{"compound": "tetragonal Nb₂La₂BaO₉", "space_group": "I4/mmm, No. 139", "method": "r²SCAN", "electron band mass [m_0]": 0.46}
{"compound": "triclinic C₂Cl₁₆Si₆", "space_group": "P1̄, No. 2", "system": "at p = 4.5 GPa", "method": "r2SCAN+D3(BJ)-ATM", "electron band mass [m_0]": 0.98}
{"compound": "monoclinic TaNa₂CsSe₃O", "space_group": "Cm, No. 8", "system": "at p = 2 GPa", "method": "mTASK", "remark": "doubtful", "electron band mass [m_0]": 2.37}
{"compound": "monoclinic ordered Hg₀.₅Zn₀.₅S₀.₇₅Te₀.₂₅", "space_group": "Cm, No. 8", "method": "TM", "remark": "doubtful: the gap is so narrow that the bands may be inverted", "electron band mass [m_0]": 0.05}
{"compound": "tetragonal FeRb₂Br₅", "space_group": "I4mm, No. 107", "method": "r²SCAN", "remark": "not the ground state; doubtful", "electron band mass [m_0]": 3.84}
{"compound": "orthorhombic ordered Ba₀.₂₅Sr₀.₅Ca₀.₂₅S", "space_group": "Cmmm, No. 65", "system": "-2% (001) biaxial strain", "method": "PBEsol+D3", "remark": "doubtful", "electron band mass [m_0]": 0.38}
{"compound": "tetragonal ordered Cs₀.₂₅K₀.₇₅Cl₂F", "space_group": "I4/mmm, No. 139", "method": "vdW-DF2", "electron band mass [m_0]": 0.61}
{"compound": "Cs3MoO3H3", "space_group": "R3", "method": "HSE", "electron band mass [m_0]": 1.01}
{"compound": "Rb2PdH6", "space_group": "Fm-3m", "system": "+1% biaxial strain in the (001) plane, other dimensions held", "method": "LDA+SOC", "remark": "doubtful", "electron band mass [m_0]": 0.69}
{"compound": "B3 BeTe", "system": "+2.4% strain along the [110] axis, no transverse cell relaxation", "method": "GLLB-SC", "electron band mass [m_0]": 0.37}
{"compound": "Ga3Al4BN8", "space_group": "P3m1", "method": "r²SCAN", "electron band mass [m_0]": 0.34}
{"compound": "tetragonal Sc₂Sr₃O₆", "space_group": "I4/mmm, No. 139", "system": "[100], [001] shear strain component = +6.75%", "method": "r²SCAN", "electron band mass [m_0]": 1.32}
{"compound": "orthorhombic C₂Cl₂FNS", "space_group": "P2₁2₁2₁, No. 19", "system": "+1.2% (001) biaxial strain", "method": "DFT-LDA", "remark": "doubtful: the differences between the cells may be largely numerical noise or rounding", "electron band mass [m_0]": 3.14}
{"compound": "alpha-V₂O₅", "space_group": "Pmmn, No. 59", "method": "vdW-DF-C09", "electron band mass [m_0]": 2.42}
{"compound": "rhombohedral Zr₃PtS₆Se₂", "space_group": "R3̄m, No. 166", "method": "HSE", "electron band mass [m_0]": 0.46}
{"compound": "Pb3Y2MoO9", "space_group": "P-3m1", "method": "r²SCAN", "electron band mass [m_0]": 0.66}
{"compound": "monoclinic LiP₃O₈", "space_group": "C2/m, No. 12", "method": "r²SCAN", "remark": "doubtful", "electron band mass [m_0]": 0.77}
{"compound": "monoclinic Ga₄Al₂SbPAs₄", "space_group": "Cm, No. 8", "method": "r2SCAN+rVV10", "electron band mass [m_0]": 0.10}
{"compound": "rhombohedral LiNO₃", "space_group": "R3̄c, No. 167", "system": "uniaxial strain ε = +1.5% along [11̄00]", "method": "SCAN", "electron band mass [m_0]": 4.11}
{"compound": "Al2Te2S3", "space_group": "C2/m", "system": "on the lattice of Ga2Te2S3", "method": "TASK", "remark": "doubtful", "electron band mass [m_0]": 0.72}
{"compound": "trigonal PuTl₂Cl₆", "space_group": "P3̄m1, No. 164", "method": "HLE17", "remark": "doubtful", "electron band mass [m_0]": 2.69}
{"compound": "rhombohedral V₂Sr₃O₈", "space_group": "R3̄m, No. 166", "system": "+1.5% (0001) biaxial strain", "method": "GGA-PBEsol", "electron band mass [m_0]": 1.99}
{"compound": "alpha-O", "system": "at p = 1.5 GPa", "method": "DFT-LDA", "electron band mass [m_0]": 2.03}
{"compound": "monoclinic In₂MgSe₂Te₂", "space_group": "C2, No. 5", "method": "GGA-PBEsol", "electron band mass [m_0]": 0.13}
{"compound": "orthorhombic ordered PbHf₀.₅Zr₀.₅F₆", "space_group": "C222, No. 21", "method": "GGA-PBEsol", "remark": "doubtful", "electron band mass [m_0]": 2.15}
{"compound": "orthorhombic NaAgBaSe₂", "space_group": "Cmme, No. 67", "system": "with the lattice vectors of BaAgCuSe₂", "method": "HSE", "electron band mass [m_0]": 0.19}
{"compound": "tetragonal Ga₂Te₅", "space_group": "I4/m, No. 87", "system": "+3% strain along the [100] axis, no transverse cell relaxation", "method": "HSE", "electron band mass [m_0]": 0.21}
{"compound": "trigonal Mg₅CaAs₄", "space_group": "P3̄m1, No. 164", "system": "-1% (0001) biaxial strain", "method": "GGA-PBEsol", "electron band mass [m_0]": 0.34}
{"compound": "tetragonal AlAgSiSe₄", "space_group": "I4̄, No. 82", "method": "HSE", "electron band mass [m_0]": 0.23}
{"compound": "orthorhombic Ga₂Ca₂O₅", "space_group": "Ima2, No. 46", "system": "-1% (001) biaxial strain", "method": "GGA-PBEsol", "electron band mass [m_0]": 0.32}
{"compound": "tetragonal AlTlAgLiS₄", "space_group": "I4̄, No. 82", "method": "WC", "electron band mass [m_0]": 0.29}
{"compound": "CO₂-III", "space_group": "Cmce, No. 64", "system": "at p = 6 GPa", "method": "PBEsol+D3", "electron band mass [m_0]": 1.16}